crystal & theory & remark & result \\
\hline
ReSi on Si(001), with segregated Bi & r²SCAN with HSE06 band edges & this method failed its lab check & electron Schottky barrier 0.48 eV; hole Schottky barrier 0.64 eV \\
monoclinic Lu$_{2}$Si$_{2}$O$_{7}$(010) covered by rhombohedral GeSb$_{2}$Te$_{4}$(0001) & r²SCAN+rVV10 & - & W$_{sep}$ 0.44 J m-2; minimum distance across the interface d$_{min}$ 3.10 Å; interface dipole Δ 0.24 eV \\
tetragonal Pt$_{2}$Si(112) covered by trigonal Sc$_{2}$C(0001) & r²SCAN+rVV10 & - & W$_{sep}$ 4.02 J m-2; minimum distance across the interface d$_{min}$ 2.65 Å; work function difference (film minus the substrate) -1.08 eV \\
film of Rh on AlGaN$_{2}$(10-10) & DFT (r2SCAN) & - & interface energy 2.13 J m-2 \\
Al$_{0.625}$Ga$_{0.375}$As/In$_{0.25}$Al$_{0.75}$P interface (substrate: GaAs(001)) & HSE06+SOC & - & conduction band discontinuity ΔE$_{c}$ (positive if higher in the second layer) -0.401 eV; valence band discontinuity ΔE$_{v}$ (positive if higher in the first layer) 0.496 eV; theoretical energy gap of the first layer 1.955 eV; theoretical energy gap of the second layer 2.049 eV \\
TiGa3 on Ga2AsP(110) & r²SCAN with HSE06 band edges & this method failed its lab check & electron Schottky barrier 1.07 eV; hole Schottky barrier 0.74 eV \\
Ta(110)/Co-terminated CoSi(111) (FeSi type) interface & r²SCAN+rVV10 & - & separation between the metal and substrate slabs 1.68 Å \\
cubic FeS$_{2}$(100) covered by monoclinic ZrTe$_{3}$(001) & r²SCAN+rVV10 & this method failed a lab check: work of separation & W$_{sep}$ 0.49 J m-2 \\
cubic PtAs$_{2}$(100) covered by cubic MgO(100) & r²SCAN+rVV10 & - & W$_{sep}$ 0.44 J m-2; minimum distance across the interface d$_{min}$ 2.97 Å; interface dipole Δ -0.36 eV \\
orthorhombic MoGe$_{2}$(001)/cubic Li$_{2}$Se(110) interface & r²SCAN+rVV10 with HSE06 band edges & this method failed a lab check: a barrier's change between two metals on one substrate & electron Schottky barrier 1.34 eV; hole Schottky barrier 2.34 eV \\
hexagonal Ru(10-11) covered by orthorhombic ScAlN$_{2}$(110) & r²SCAN+rVV10 & an idealized interface; this method failed its lab check & inverse interface capacitance (electronic response only) -1.6 m²/F; interface contribution to EOT (frozen ions) -0.5 Å \\
tetragonal ScPO$_{4}$(100) covered by hexagonal Cr$_{2}$AlC(10-10) & r²SCAN+rVV10 & - & minimum distance across the interface d$_{min}$ 2.06 Å; interface dipole Δ 0.20 eV \\